compound, system, method, remark, forward activation energy [eV], reverse barrier from the adsorbed products [eV]
"silanol-terminated SiO2(101) in the α-cristobalite structure, αOH = 4.9 OH/nm² (single silanols only)", "reaction O-Si(OEt)3* → O-SiH(OEt)2* + MeCH=O (β-hydride elimination; following O-H* + Si(OEt)4 → O-Si(OEt)3* + EtOH; the grafted Si is bonded to one O of the surface), 1.63 nm² surface cell", r2SCAN+rVV10, not checked against measurements, 3.20, 1.27